According to PBEsol, GeSc₂TiO₆ (R3, no. 146) (+2% (0001) biaxial strain) has a conduction-band effective mass of 2.54 m_e.
According to PBE, Zn2InAl3O8 (Cm) (-3% biaxial strain in the (010) plane) has a conduction-band effective mass of 0.29 m_e.